formula; space group; case; method; remark; result
In2O3 (amorphous); -; "O atom (bonded to 4 In; 2.43 Å from the defect) at an O vacancy (charge +2; the missing O was bonded to 3 In; nearest metals In at 2.3 Å, In at 2.3 Å, In at 2.6 Å, In at 3.0 Å and In at 3.5 Å)"; LAK on r²SCAN geometries; "such values missed their lab check; a learned potential made the glass; includes a lasting rearrangement of the glass"; ¹⁷O quadrupolar coupling constant C_Q -3.19 MHz
polar Pca2₁ phase of ZrO2 with 12.5 cat.% Ce; -; (111) film, 0% biaxial strain, one Zr28Ce4O64 SQS, lowest-barrier unconstrained switching path found, 32 f.u.; LDA; not checked against measurements; transition-state energy for polarization switching, relative to the initial polar state 13.2 meV per formula unit
all-amorphous Al2O3-on-InGaZn4O7 stack; -; "In atom (bonded to 5 O at 2.05 to 2.15 Å; 2.3 Å from the defect's centre; 2.1 Å into the amorphous InGaZn4O7 from the interface) at an O vacancy (charge +2; 1.4 Å into the amorphous InGaZn4O7 from the interface) in a stack"; HSE06; one small model of the interface; ground-state In partial charge from intrinsic atomic orbitals 1.17 e
ordered In0.75Al0.25As; P-43m; Rh replacing In (Rh_In), alloy with an ordered atomic arrangement; r²SCAN+rVV10 with HSE06 band edges; such peaks were too low in GaN; photoluminescence peak energy for radiative recombination of a conduction-band electron with the defect in charge state +1 0.44 eV
aqueous conversion of [MnBr(H2O)5]⁺ (octahedral, sextet) to [MnBr(H2O)4]⁺ (trigonal bipyramidal, sextet); -; any H2O consumed or released counted as liquid water; ωB97M-V/SMD//B3LYP-D4 with no outer waters; not checked against measurements; standard Gibbs energy difference (products − reactants) at 25 °C 12.4 kJ/mol
a-In–Ga–Zn–O with cation ratio In:Ga:Zn = 2:1:3; -; "O atom (neighbours Ga at 1.85 Å (which has 4 O), In at 2.03 Å (4 O), In at 2.18 Å (5 O); 2.21 Å from the defect) at an O vacancy (charge +2; the missing O was bonded to 3 In and 1 Ga; nearest metals In at 2.2 Å, In at 2.3 Å, In at 2.5 Å, Ga at 2.6 Å and Ga at 3.1 Å), 1 eV broadening, energies calibrated against the measured ZnO peak"; r²SCAN with half a core hole; "not checked against measurements; a learned potential made the glass"; "O K-edge σ_abs at peak 1 of 4 0.78 Mb; σ_peak (O K-edge, 2nd of 4 peaks) 0.73 Mb; O K-edge absorption cross section at the 3rd of 4 peaks 1.11 Mb; photoabsorption cross-section σ at O K-edge peak 4 of 4 0.56 Mb"
amorphous HfO2 bearing 6.7 fluorine atoms per square nanometer; -; Si atom (bonded to 3 C and Cl) of intact adsorbed SiMe3Cl, adsorbed at an areal density of 0.84/nm²; PBEsol ΔSCF on r²SCAN+rVV10 geometries; "its lab check passed, but had no case like this; one small patch, and a learned potential made the glass; the surface is metastable, as it has a lower form"; Si 2p3/2 core-level binding energy (CLBE, from the surface's pre-adsorption vacuum level, aligned to one measured peak) 107.12 eV
As vacancy decorated with 2 H near the interface of Al2O3 on an As-terminated In0.5Ga0.5As(001) substrate; -; in the In0.5Ga0.5As, 1.1 Å away from interface 1 with Al2O3, top (001) face, arsenic termination; r2SCAN; "one site in one model; shallow levels aren't counted"; charge state stable throughout the band gap of In0.5Ga0.5As 1 e
O_i near the amorphous SiO2/amorphous InGaZnO4 interface, model 2; -; inside the amorphous SiO2 film, 1.1 Å off interface 2, +1 state bonded to 1 indium and 1 oxygen, -2 state bonded to 3 indium; HSE06; "one site in one model; the defect moves or rebonds away from this site"; "net magnetic moment (spin only) in charge state -1 1 μ_B; shortest bond length of the O atom, to In, charge state -1 2.099 Å; IAO atomic charge of O for the defect in charge state -1 -0.45 e; largest atomic Hirshfeld spin population, on O, charge state -1 0.86 μ_B"
alpha-cristobalite SiO2 (101) surface carrying 4.9 × 10¹⁴ single silanols/cm²; -; band of the Si-O stretch of OH bonded to Hf and Si (one mode per cell) at the reacting site before the step O-HfCl3* + H2Se → O-HfCl2(SeH)* + HCl (earlier: HfCl4 binds at O-H and loses Cl as HCl), cell covering 1.6 square nanometres; r²SCAN+rVV10; "not checked against measurements; less sure, as it couples to atoms that were held"; IR intensity per cell with the field normal to the surface 49 km/mol
clean (110)-oriented InP surface; -; "C atom (bonded to 3 H and N; one of 6 alike) of intact adsorbed HfCp(NMe2)3, adsorbed at an areal density of 0.68/nm²"; r²SCAN ΔSCF on r²SCAN+rVV10 geometries; its lab check passed, but had no case like this; C 1s core-level binding energy (CLBE, from the surface's pre-adsorption vacuum level, aligned to one measured peak) 291.15 eV
fluorinated α-Al2O3(1-102) slab with a terminal F density of 8.2 nm⁻² and a bridging F density of 8.2 nm⁻²; -; etch step *AlF + *O + HF(g) + H2O(g) → *AlF-F + *O-H + H2O(g), where F is shared with Al (HF splitting its H-F bond over AlF and O, with H2O as the proton's relay), at a site with one Al that starts bonded to O at 1.83, O at 1.85, O at 1.88, O at 1.94, O at 2.00 and F at 1.93 Å, 1.22 nm² cell; r²SCAN+rVV10; "not checked against measurements; a barrierless path may exist; a better way to the gas may need less; a higher saddle may lie on the way; no saddle was found; other bonds change too; the surface is metastable, as it has a lower form"; Ea from the start of the path 3.56 eV
O vacancy near the interface of amorphous Al2O3 on monolayer WSe2; -; d = 3.8 Å from interface 2 into a-Al2O3, local coordination 3 × Al; r²SCAN+rVV10; "one site in one model; a nearby site is lower; a lower state of another sort isn't counted; not converged with the cell's size; a lower structure may be missing; the same calculation in HSE06 missed its lab check"; effective correlation energy U (negative for negative-U behavior), charge state +1 -0.72 eV
reaction Ru(tmm)(CO)3* → Ru(CH2C(CH)CH2)(CO)3* + H* on Ru(10-15) precovered with 2.4 tmm per nm²; -; 1.69 nm² cell, tmm: trimethylenemethane; r²SCAN+rVV10//rev-vdW-DF2; "the same calculation in rev-vdW-DF2 missed its lab check on clean surfaces' barriers; a ligand is bound by another atom than usual; the barrier may be far too high, as the path may not begin at the reactant's lowest pose"; forward activation barrier from the adsorbed reactant 0.81 eV
TiN(111) with a complete NH monolayer at the would-be N positions; -; Xe atom (no bond to the surface) of reacted XeF2 (split into Xe (with no bond to the surface) and 2 × F (on Ti)), adsorbed at an areal density of 1.08/nm²; r²SCAN+rVV10; "an idealized termination; other products may be lower"; height relative to the topmost heavy atom of the surface before adsorption 3.7 Å
amorphous In-Ga oxide (In:Ga = 1:1); -; "In atom (bonded to 4 O; to 5 O without the defect; 2.38 Å from the defect) at an O vacancy (charge +2; the missing O was bonded to 3 In and 1 Ga; nearest metals In at 2.4 Å, In at 2.4 Å, Ga at 2.5 Å, In at 2.6 Å and Ga at 3.1 Å)"; HSE06 on r²SCAN geometries; "such values missed their lab check, which had only other elements; a learned potential made the glass; includes a lasting rearrangement of the glass"; ¹¹⁵In NMR quadrupolar coupling parameter C_Q 277 MHz
ordered Ga0.25Al0.75P; P-43m; Mn replacing Ga (Mn_Ga), alloy with an ordered atomic arrangement; HSE06; this method missed its lab check on levels; "zero-phonon line for electron capture in charge state 0 1.84 eV; dFC (electron capture, initial charge state 0) 0.23 eV; mean phonon energy ħω for electron capture at q = 0 39 meV; lower limit of the Huang-Rhys parameter for electron capture at q = 0 6.0; classical barrier height Eb for radiationless electron capture at defect charge 0 2.81 eV; photoluminescence peak energy for radiative recombination of a conduction-band electron with the defect in charge state 0 1.61 eV"
O vacancy with added H near the interface of amorphous SiO2 on monolayer MoS2; -; 1.8 Å from interface 1 on the amorphous SiO2 side; HSE06+D3(BJ); "one site in one model; one charge is only metastable; the passivant doesn't stay bonded at the defect; includes a wider rearrangement of the stack; this method missed its lab check"; +2/+1 transition energy above the valence-band top of single-layer MoS2 -1.93 eV
Si(100)-2×1 slab with the dangling bond of every dimer atom saturated by one H; -; reaction Si-H* + Al(NMe2)3 → Si-Al(NMe2)2* + HNMe2 (ligand exchange on a hydrogen-ended surface), calculated in a cell of 1.18 square nanometers; RPBE//r²SCAN+rVV10; not checked against measurements; "activation energy Ea measured from the adsorbed state 0.77 eV; transition-state energy relative to the separated reactants 1.27 eV; reverse barrier height measured from the adsorbed product state 1.27 eV; overall Ea (max. rise from any state to a later state, incl. desorption) 1.27 eV"
Ni substituting for Cu at the Σ5 (310)[001] symmetric tilt grain boundary in θ-CuAl2; -; solute coverage 1.1 atoms/nm²; PBEsol + Landauer transport; "the same calculation in r2SCAN missed its lab check on pure metals' clean boundaries; may include another fault beside the boundary; may not be converged"; "excess specific resistance relative to the clean boundary 0.010 fΩ m²; RA product 0.457 fΩ m²; average probability of electron reflection 30.4 %; G/A (Landauer) 0.6656 ×10¹⁵ S/m²"
gas-phase protolysis Cu(dmap)2 + N2H4 → Cu(NH2NH)(dmap) + Hdmap; -; Hdmap: 1-dimethylamino-2-propanol, dmap: 1-dimethylamino-2-propoxide; r²SCAN-D4//ωB97X-D3(BJ); the same calculation in ωB97M-V missed its lab check on transition metals' reaction enthalpies; ΔH_rxn at 298 K 89.1 kJ/mol
NH2(ads) → NH(ads) + H(ads) on Al-terminated NiAl(100); -; -; optB88-vdW//rev-vdW-DF2; the same calculation in rev-vdW-DF2 missed its lab check; forward activation barrier from the adsorbed reactant 1.28 eV
Ir_i in amorphous HfAl2O5; -; q = 0, average of the lowest-energy sites of the cells; r2SCAN; "not checked against measurements; a learned potential made the glass; the glass settled further in some cells"; "incorporation energy with respect to bulk Ir 3.84 eV; E_sol (ref. free Ir atom) -3.26 eV"
a-In–Ga–Zn–O with cation ratio In:Ga:Zn = 1:1:4; -; "O atom (bonded to 2 In and 2 Zn; 3.36 Å from the defect) at an O vacancy (charge 0; the missing O was bonded to 2 In and 2 Zn; nearest metals In at 1.5 Å, Zn at 1.8 Å, Zn at 2.2 Å, Ga at 3.0 Å and In at 3.1 Å)"; r2SCAN; "not checked against measurements; a learned potential made the glass; with the core hole its sign may differ"; "initial-state ΔBE(O 1s) vs. the O mean in the defect-free film -0.21 eV; O 1s binding energy shift without final-state effects, relative to the same atom in the absence of the defect -0.21 eV"
H_i near the interfaces of the HfO2/SiO2/Si(001) stack; -; 4.8 Å into the amorphous HfO2 from interface 2, the first interface of SiO2 with HfO2, bonded to 1 O at charge +1, bonded to 3 Hf at charge -1, Fermi level at the VBM of Si, against H2 molecules; r2SCAN; "one site in one model; the H stays a proton, with its electrons on the stack's own atoms; not checked against measurements"; defect formation energy in charge state 0 1.81 eV
hexagonal La2O3; -; defect pair of H at an interstitial site and a native O interstitial (H_i–O_i), charge -1, at a 6-fold site of O, C2h symmetry, local vibrational mode: the 4th highest of 5; r2SCAN; the structure may be metastable in r2SCAN; "fraction of the mode's kinetic energy on one O atom 1.17 Å from the defect H atom 0.50; mode kinetic energy fraction on the defect O 0.49; angle between the c axis and the displacement of the defect O atom 77 degrees"
SiC; F-43m; C-site S in the core of the 30° C-core Shockley partial, Burgers vector 1/6⟨112⟩, line along ⟨110⟩, glide plane (111), core structure: glide set, with its core atoms paired along the line, one defect per 12.3 Å of line; dielectric-dependent r²SCAN hybrid on r²SCAN geometries; the same calculation in r2SCAN missed its lab check in Si; Eb to the dislocation (Eb > 0 attractive), EF at midgap, q_core = +1, q_bulk = +2 1.33 eV
a-InGaO (In:Ga = 1:5); -; O atom (bonded to 3 Ga at 1.81 to 2.11 Å), defect-free, melt-quenched sample 6; r2SCAN; "such values missed their lab check; a learned potential made the glass"; "¹⁷O quadrupolar coupling constant C_Q 4.44 MHz; quadrupolar asymmetry parameter ηQ 0.74"
Ru-on-W substitution at the tetragonal-WSi2(110)/3C-SiC(111) coincidence interface, Si-terminated on the SiC side; -; solute coverage 1 atom per 0.71 nm², 4:9 coincidence cell, 0.2° rotation, SiC strained -1.7% and -2.5%; PBEsol; "not checked against measurements; an idealized interface, with no sites tried inside the SiC"; solute binding energy at the most stable site relative to a substitutional site in bulk WSi2, negative if bound -2.01 eV
N_O near the a-HfO2/a-InGa3Zn2O8 interface; -; site with 3 Hf and 1 Zn neighbors in amorphous HfO2, 1.9 Å away from interface 1; HISS; "one site in one model; includes a wider rearrangement of the stack; not converged with the cell's size; the same calculation in HSE06 missed its lab check"; "effective correlation energy U (negative for negative-U behavior), charge state +4 1.34 eV; effective correlation energy U (negative for negative-U behavior), charge state +3 0.19 eV; effective correlation energy U (negative for negative-U behavior), charge state +2 -1.14 eV"
MoO2I2* → MoO2I* + I* on Mo(321) precovered with 5.4 I/nm²; -; 1.11 nm² of surface per periodic cell; r²SCAN+rVV10//rev-vdW-DF2; "the same calculation in rev-vdW-DF2 missed its lab check on clean surfaces' barriers; the layer rearranges into a higher form than its reference, and a lower one may exist; the saddle has no imaginary mode on a rigid slab"; forward activation barrier from the adsorbed reactant 1.56 eV
one adsorbed Nb atom on the bare (100) surface of TiC; -; -; r²SCAN+rVV10; -; "d_min(adatom–C) at the lowest-energy adsorption site 2.02 Å; adatom height at the lowest-energy site, relative to the outermost atom of the clean surface 1.73 Å; QTAIM (Bader) charge at the minimum-energy site 0.81 e; absolute Hirshfeld spin moment of the adatom at its most stable site 0.00 μ_B"